| Formula | Functional | Remark | Result |
|---|---|---|---|
| an adatom of S on free-standing monolayer 2H-MoTe2 | HSE06 | a charge is only barely stable | equilibrium charge state at midgap 0.00 e; highest stable charge state 0.00 e; most negative thermodynamically stable charge -1 e |
| H adatom on a freestanding h-BN monolayer | r2SCAN+rVV10 | - | equilibrium charge state at midgap -1 e |
| Fe_W in free-standing monolayer 2H-WSe2 | dielectric-dependent range-separated hybrid r2SCAN | - | equilibrium charge state at midgap 0.00 e; highest stable charge state 1 e; most negative thermodynamically stable charge -2 e |
| 1T-PtSe2 (monolayer, free-standing), defect: K adatom | r2SCAN+rVV10 | - | equilibrium charge state at midgap 1 e |
| S adatom defect in free-standing monolayer WS2 (2H phase) | r2SCAN+rVV10 | - | equilibrium charge state at midgap 0.00 e |
| O_Se in a puckered SnSe single layer without substrate | r2SCAN+rVV10 | - | equilibrium charge state at midgap 0.00 e |
| P on As's site in free-standing monolayer arsenene (buckled honeycomb) | dielectric-dependent range-separated hybrid r2SCAN | - | equilibrium charge state at midgap 0.00 e; unique stable charge state 0.00 e |
| a vacancy of S beside a vacancy of S across the layer in free-standing monolayer 1T-PtS2 | rev-vdW-DF2 | - | equilibrium charge state at midgap 0.00 e |
| Y-for-Pd substitution in suspended single-layer penta-PdSe2 | HSE06 | - | equilibrium charge state at midgap 0.00 e; highest stable charge state 1 e; most negative thermodynamically stable charge -1 e |
| S on Mo's site in free-standing monolayer MoSSe (Janus 2H) | rev-vdW-DF2 | - | equilibrium charge state at midgap 0.00 e |
| Ge substituting for Ga in free-standing monolayer GaTe | HSE06 | - | equilibrium charge state at midgap 1 e; highest stable charge state 1 e; most negative thermodynamically stable charge -1 e |
| B_Se in free-standing monolayer 2H-MoSe2 | HSE06 | - | equilibrium charge state at midgap -1 e; highest stable charge state 0.00 e; most negative thermodynamically stable charge -1 e |